Simulation summary

crystal; system; theory; remark; ¹⁷O quadrupole coupling C_Q (eQV_zz/h) [MHz]; ηQ
In-Ga-Zn oxide (amorphous, 1:2:1 metal atomic ratio); "O atom (bonded to 1 In and 3 Zn; 3.19 Å from the defect) at an O vacancy holding one H (charge +1; as H on metal; the missing O was bonded to 1 In, 1 Ga and 1 Zn; nearest metals Ga at 1.7 Å, Zn at 1.9 Å, In at 2.9 Å, Zn at 3.5 Å and Ga at 3.5 Å)"; r²SCAN; "such values missed their lab check; a learned potential made the glass; includes a lasting rearrangement of the glass"; -1.72; 0.45